Simulation summary

Au3SbBi2, thin (100)-oriented layer, ~14 Å thick ({11-20} of the parent hexagonal lattice), outermost Bi replaced by As; PBEsol; average DOS within approximately ±0.2 eV of the Fermi level: 0.428 states/eV per atom
NbRh (Pmma); r²SCAN+rVV10; average DOS within approximately ±0.4 eV of the Fermi level: 0.845 states/eV per atom
MgTa2Se4 (Pnnm); SOGGA; speed of sound (shear waves, polycrystal): 2.438 km s⁻¹; ΘD (elastic): 297.7 K
IrCoNiAl3 (Amm2), neutral Co vacancy, 24-atom cell; r²SCAN; average DOS within approximately ±0.4 eV of the Fermi level: 0.304 states/eV per atom; spin polarization P close to the Fermi level: 17.78 %; total spin moment per cell: 2.583 μB; largest on-site spin moment: 1.001 μB